MoSe2: monolayer MoSe2 with 1 Mo, 1 Ti and 1 H added, structure 855ca0 was studied in r²SCAN, where its total energy change from the initial state equals -0.73 eV.
900 °C-grown Ge_(1−x)Si_x:Ga (x = 40%, Ga concentration 10^19.33 cm⁻³) was studied in VASP (PBEsol) (remark: in holes, at the solubility limit), where its log10 doping limit (cm⁻³) equals 20.77.
Zn/O co-doped GaAs (Zn: 10^16.5 cm⁻³, O: 10^15 cm⁻³, growth temperature: 800 °C, anion share: 0.05) was studied in VASP (PBEsol), where its log10 of the free hole concentration p in cm⁻³ equals 17.18, its log10 of the number of compensating elementary charges per cm³ equals 14.85 and its supersaturation Δμ equals 0.519 eV.
the interface between Si$_5$Ge$_3$ and underlying SiGe$_3$ held at −2% strain was studied in our DFT code (LDA) (remark: positive if it keeps its carrier in the second material), where its valence band offset equals 0.313 eV and its conduction-band offset ΔE$_c$ equals -0.0451 eV.
Within r²SCAN, HoNiC$_2$ (space group Amm2) (remark: 4f moments left out) is found to have a net spin moment of 0.00 μB per atom.
Within r²SCAN, interstitial H in BeCN2 (space group Pna21) is found to have a lattice volume expansion due to a single hydrogen interstitial of 6.7 Å³ and a change in total magnetization of the cell upon insertion of one H atom of 1 Bohr magnetons.
Yb$_3$PtN (space group Pm-3m) was studied in r2SCAN+rVV10, where its E$_{form}$ equals -1.13 eV atom⁻¹.
CsRb$_2$BN$_2$ (space group Cmcm) was studied in r2SCAN+rVV10, where its crystal density equals 4.10 g/cm^3 and its cohesive energy equals 3.61 eV atom⁻¹.
Ce$_4$H(NH$_2$)$_3$N$_4$ (space group Cm) was studied in HSE06, where its calculated smallest valence-to-conduction band separation at the same k-point equals 2.64 eV.
Within r²SCAN, Sm$_2$O$_2$(SO$_4$) (space group C2/c) is found to have an atomic volume of 12.5 A^3/atom.
Na$_4$Zn$_3$Sb$_2$O$_{10}$ (space group Cm) was studied in r²SCAN, where its crystal density equals 5.06 g/cm^3, its formation energy ΔE$_{cp}$ relative to the most competing phases equals 56 meV/atom and its cohesive energy equals 3.93 eV atom⁻¹.
Within r²SCAN, TbRuSi (space group P4/nmm) is found to have an E$_{form}$ of -0.89 eV atom⁻¹.